tantalum phosphide in I4<sub>1</sub>md, tetragonal, free-standing 1.71 nm thick (001) film, 12-atomic-layer slab, asymmetrically terminated, topmost layer Ta, 300 K, J ∥ lower-σ in-plane <100> axis | PBEsol on rescaled r2SCAN geometries (remark: not checked against measurements; functionals differ widely on its moments) | ballistic conductance per unit width for a Fermi level shift of -0.2 eV: 10.3 G₀/nm | ballistic conductance per unit width for a Fermi level shift of -0.1 eV: 9.96 G₀/nm | ballistic conductance per unit width for a Fermi level shift of +0.1 eV: 7.18 G₀/nm | ballistic conductance per unit width for a Fermi level shift of +0.2 eV: 5.83 G₀/nm
scandium trialuminide in Pm-3m, cubic, free-standing 1.02 nm thick (100) film, 5-atomic-layer slab, Al termination on both surfaces, ordered H overlayer adsorbed on the upper one at a coverage of 6 atoms/nm², 300 K, current ∥ [011] | DFT-r2SCAN (remark: not checked against measurements) | ballistic conductance per unit width for a Fermi level shift of -0.2 eV: 6.15 G₀/nm | ballistic conductance per unit width for a Fermi level shift of -0.1 eV: 7.08 G₀/nm | ballistic conductance per unit width for a Fermi level shift of +0.1 eV: 7.82 G₀/nm | ballistic conductance per unit width for a Fermi level shift of +0.2 eV: 7.85 G₀/nm
NiAl in Pm-3m, free-standing 1.29 nm thick (100) film, 9 atomic layers, both faces Al-terminated, with 6.1 F atoms/nm² adsorbed in an ordered layer on the top face, 300 K, current along [011] | RPBE on rescaled r2SCAN geometries (remark: not checked against measurements) | ballistic conductance per unit width for a Fermi level shift of -0.2 eV: 15.9 G₀/nm | ballistic conductance per unit width for a Fermi level shift of -0.1 eV: 15.8 G₀/nm | ballistic conductance per unit width for a Fermi level shift of +0.1 eV: 15.6 G₀/nm | ballistic conductance per unit width for a Fermi level shift of +0.2 eV: 14.5 G₀/nm
titanium disilicide in Fddd, orthorhombic, free-standing 2.34 nm thick (001) film, [100] transport at 300 K, thickness of 11 atomic layers, lattice parameters ordered a < b < c | PBEsol on rescaled r2SCAN geometries (remark: not checked against measurements) | G<sub>ball</sub>/W: 15.3 G₀/nm | ballistic conductance per unit area: 0.509 ×10¹⁵ S/m² | ballistic conductance per area normalized to the bulk value: 0.756 | ratio of electrical conductivity to that of the bulk for a common constant relaxation time: 0.558
TiN in Fm-3m, free-standing 1.2 nm thick (110) film, 8 atomic layers, 300 K, current along [001] | PBEsol on rescaled r2SCAN geometries (remark: not checked against measurements) | G<sub>ball</sub>/W: 15.5 G₀/nm | ballistic conductance per unit area: 1.01 ×10¹⁵ S/m² | ballistic conductance per area normalized to the bulk value: 0.893 | ratio of electrical conductivity to that of the bulk for a common constant relaxation time: 0.658
MoP in P-6m2, free-standing 1.12 nm thick (10-10) film, 8 atomic layers, unlike faces with the top one P-terminated, 300 K, current along [1-210] | RPBE on rescaled r2SCAN geometries (remark: not checked against measurements) | G<sub>ball</sub>/W: 8.16 G₀/nm | ballistic conductance per unit area: 0.560 ×10¹⁵ S/m² | ballistic conductance per area normalized to the bulk value: 0.927 | ratio of electrical conductivity to that of the bulk for a common constant relaxation time: 0.518
molybdenum in Im-3m, cubic, free-standing 2.28 nm thick (111) film, 25-atomic-layer film with current flowing along [1-21] at 300 K | DFT-r2SCAN (remark: not checked against measurements) | ballistic conductance per unit width for a Fermi level shift of -0.2 eV: 16.2 G₀/nm | ballistic conductance per unit width for a Fermi level shift of -0.1 eV: 13.8 G₀/nm | ballistic conductance per unit width for a Fermi level shift of +0.1 eV: 13.9 G₀/nm | ballistic conductance per unit width for a Fermi level shift of +0.2 eV: 16.6 G₀/nm
rhodium in Fm-3m, cubic, free-standing 0.66 nm thick (111) film, slab of 3 atomic layers, ordered H adlayer (8 atoms/nm²) on the top surface, 300 K, transport along [10-1] | RPBE on rescaled r2SCAN geometries (remark: not checked against measurements; functionals differ widely on its moments) | ballistic conductance per unit width for a Fermi level shift of -0.2 eV: 16.7 G₀/nm | ballistic conductance per unit width for a Fermi level shift of -0.1 eV: 15.9 G₀/nm | ballistic conductance per unit width for a Fermi level shift of +0.1 eV: 15.4 G₀/nm | ballistic conductance per unit width for a Fermi level shift of +0.2 eV: 14.7 G₀/nm
platinum in Fm-3m, cubic, free-standing 1.18 nm thick (100) film, 6-atomic-layer film with current flowing along [001] at 300 K | PBEsol + non-self-consistent spin-orbit coupling (remark: not checked against measurements) | G<sub>ball</sub>/W: 19.2 G₀/nm | ballistic conductance per unit area: 1.27 ×10¹⁵ S/m² | ballistic conductance per area normalized to the bulk value: 0.719 | ratio of electrical conductivity to that of the bulk for a common constant relaxation time: 0.539
W in Im-3m, free-standing 0.45 nm thick (110) film, 2 atomic layers, 300 K, current along [001] | DFT-r2SCAN (remark: not checked against measurements) | G<sub>ball</sub>/W: 8.86 G₀/nm | ballistic conductance per unit area: 1.53 ×10¹⁵ S/m² | ballistic conductance per area normalized to the bulk value: 1.75 | ratio of electrical conductivity to that of the bulk for a common constant relaxation time: 1.21
Al in Fm-3m, free-standing 1.15 nm thick (111) film, 5 atomic layers, with 7.3 N atoms/nm² adsorbed in an ordered layer on the top face, 300 K, current along [10-1] | PBEsol on rescaled r2SCAN geometries (remark: not checked against measurements) | ballistic conductance per unit width for a Fermi level shift of -0.2 eV: 10.1 G₀/nm | ballistic conductance per unit width for a Fermi level shift of -0.1 eV: 10.9 G₀/nm | ballistic conductance per unit width for a Fermi level shift of +0.1 eV: 11.1 G₀/nm | ballistic conductance per unit width for a Fermi level shift of +0.2 eV: 10.6 G₀/nm
cobalt disilicide in Fm-3m, cubic, free-standing 4.91 nm thick (111) film, 48 atomic layers thick, terminated on each side by Si 0.77 Å above the next Co plane before relaxation, current in the [10-1] direction at 300 K | PBEsol on rescaled r2SCAN geometries (remark: not checked against measurements) | G<sub>ball</sub>/W: 47.2 G₀/nm | ballistic conductance per unit area: 0.744 ×10¹⁵ S/m² | ballistic conductance per area normalized to the bulk value: 0.926 | ratio of electrical conductivity to that of the bulk for a common constant relaxation time: 0.761
CoSi in P213, free-standing 1.27 nm thick (111) film, 20 atomic layers, unlike faces with the top one Co-terminated and cut 0.71 Å above the next Si layer, 300 K, current along [1-21] | DFT-r2SCAN (remark: not checked against measurements; magnetic here, unlike the bulk, perhaps spuriously; functionals differ widely on its moments) | G<sub>ball</sub>/W: 1.10 G₀/nm | ballistic conductance per unit area: 0.0671 ×10¹⁵ S/m² | ballistic conductance per area normalized to the bulk value: 1.01 | ratio of electrical conductivity to that of the bulk for a common constant relaxation time: 0.909 | majority-spin ballistic conductance fraction G<sub>maj</sub>/(G<sub>maj</sub> + G<sub>min</sub>): 99 %
rhodium aluminide in Pm-3m, cubic, free-standing 0.63 nm thick (110) film, 3-atomic-layer film with current flowing along [001] at 300 K | RPBE on rescaled r2SCAN geometries (remark: not checked against measurements) | ballistic conductance per unit width for a Fermi level shift of -0.2 eV: 5.83 G₀/nm | ballistic conductance per unit width for a Fermi level shift of -0.1 eV: 6.14 G₀/nm | ballistic conductance per unit width for a Fermi level shift of +0.1 eV: 6.95 G₀/nm | ballistic conductance per unit width for a Fermi level shift of +0.2 eV: 7.00 G₀/nm
titanium aluminide in P4/mmm, tetragonal, free-standing 0.92 nm thick (111) film, slab of 4 atomic layers, T = 300 K, current in the [1-10] direction, Miller indices based on the 4-atom cell | DFT-r2SCAN (remark: not checked against measurements; magnetic here, unlike the bulk, perhaps spuriously; functionals differ widely on its moments) | ballistic conductance per unit width for a Fermi level shift of -0.2 eV: 6.15 G₀/nm | ballistic conductance per unit width for a Fermi level shift of -0.1 eV: 6.11 G₀/nm | ballistic conductance per unit width for a Fermi level shift of +0.1 eV: 4.97 G₀/nm | ballistic conductance per unit width for a Fermi level shift of +0.2 eV: 5.48 G₀/nm
Ir in Fm-3m, free-standing 0.68 nm thick (110) film, 5 atomic layers, with 9.5 O atoms/nm² adsorbed in an ordered layer on the top face, 300 K, current along [001] | PBEsol + non-self-consistent spin-orbit coupling on rescaled r2SCAN geometries (remark: not checked against measurements) | ballistic conductance per unit width for a Fermi level shift of -0.2 eV: 7.60 G₀/nm | ballistic conductance per unit width for a Fermi level shift of -0.1 eV: 7.16 G₀/nm | ballistic conductance per unit width for a Fermi level shift of +0.1 eV: 7.86 G₀/nm | ballistic conductance per unit width for a Fermi level shift of +0.2 eV: 9.08 G₀/nm
copper dialuminide in I4/mcm, tetragonal, free-standing 1.13 nm thick (110) film, 11 atomic layers thick, terminated on each side by Al 0.77 Å above the next Cu plane before relaxation, current in the [001] direction at 300 K | DFT-r2SCAN (remark: not checked against measurements) | G<sub>ball</sub>/W: 13.0 G₀/nm | ballistic conductance per unit area: 0.890 ×10¹⁵ S/m² | ballistic conductance per area normalized to the bulk value: 0.798 | ratio of electrical conductivity to that of the bulk for a common constant relaxation time: 0.688
ruthenium aluminide in Pm-3m, cubic, free-standing 2.95 nm thick (110) film, slab of 14 atomic layers, ordered H adlayer (7.9 atoms/nm²) on the top surface, 300 K, transport along [1-10] | RPBE on rescaled r2SCAN geometries (remark: not checked against measurements; a slightly lower magnetic state may exist) | G<sub>ball</sub>/W: 32.0 G₀/nm | ballistic conductance per unit area: 0.831 ×10¹⁵ S/m² | ballistic conductance per area normalized to the bulk value: 0.626 | ratio of electrical conductivity to that of the bulk for a common constant relaxation time: 0.538
silver in Fm-3m, cubic, free-standing 0.47 nm thick (111) film, 2-atomic-layer film with current flowing along [1-21] at 300 K | RPBE on rescaled r2SCAN geometries (remark: not checked against measurements) | ballistic conductance per unit width for a Fermi level shift of -0.2 eV: 5.28 G₀/nm | ballistic conductance per unit width for a Fermi level shift of -0.1 eV: 5.46 G₀/nm | ballistic conductance per unit width for a Fermi level shift of +0.1 eV: 5.64 G₀/nm | ballistic conductance per unit width for a Fermi level shift of +0.2 eV: 5.57 G₀/nm
nickel monosilicide in Pnma, orthorhombic, free-standing 1.17 nm thick (010) film, slab of 7 atomic layers, ordered O adlayer (3.5 atoms/nm²) on the top surface, 300 K, transport along [001] | DFT-r2SCAN (remark: not checked against measurements) | ballistic conductance per unit width for a Fermi level shift of -0.2 eV: 4.73 G₀/nm | ballistic conductance per unit width for a Fermi level shift of -0.1 eV: 5.18 G₀/nm | ballistic conductance per unit width for a Fermi level shift of +0.1 eV: 5.34 G₀/nm | ballistic conductance per unit width for a Fermi level shift of +0.2 eV: 4.96 G₀/nm
Co in P63/mmc, free-standing 0.43 nm thick (10-10) film, 4 atomic layers, both faces Co-terminated and cut 0.71 Å above the next layer, 300 K, current along [0001] | RPBE on rescaled PBEsol geometries (remark: not checked against measurements) | ballistic conductance per unit width for a Fermi level shift of -0.2 eV: 5.78 G₀/nm | ballistic conductance per unit width for a Fermi level shift of -0.1 eV: 5.76 G₀/nm | ballistic conductance per unit width for a Fermi level shift of +0.1 eV: 7.57 G₀/nm | ballistic conductance per unit width for a Fermi level shift of +0.2 eV: 7.84 G₀/nm
nickel disilicide in Fm-3m, cubic, free-standing 1.71 nm thick (110) film, 9-atomic-layer film with current flowing along [1-10] at 300 K | DFT-r2SCAN (remark: not checked against measurements) | ballistic conductance per unit width for a Fermi level shift of -0.2 eV: 7.77 G₀/nm | ballistic conductance per unit width for a Fermi level shift of -0.1 eV: 8.08 G₀/nm | ballistic conductance per unit width for a Fermi level shift of +0.1 eV: 9.55 G₀/nm | ballistic conductance per unit width for a Fermi level shift of +0.2 eV: 10.5 G₀/nm
ZrN in Fm-3m, free-standing 0.69 nm thick (100) film, 3 atomic layers, 300 K, current along [011] | RPBE on rescaled r2SCAN geometries (remark: not checked against measurements) | ballistic conductance per unit width for a Fermi level shift of -0.2 eV: 7.57 G₀/nm | ballistic conductance per unit width for a Fermi level shift of -0.1 eV: 8.25 G₀/nm | ballistic conductance per unit width for a Fermi level shift of +0.1 eV: 8.74 G₀/nm | ballistic conductance per unit width for a Fermi level shift of +0.2 eV: 9.17 G₀/nm
Ru in P63/mmc, free-standing 0.47 nm thick (10-10) film, 4 atomic layers, both faces Ru-terminated and cut 0.78 Å above the next layer, 300 K, current along [1-210] | RPBE on rescaled r2SCAN geometries (remark: not checked against measurements) | G<sub>ball</sub>/W: 8.90 G₀/nm | ballistic conductance per unit area: 1.46 ×10¹⁵ S/m² | ballistic conductance per area normalized to the bulk value: 1.01 | ratio of electrical conductivity to that of the bulk for a common constant relaxation time: 0.643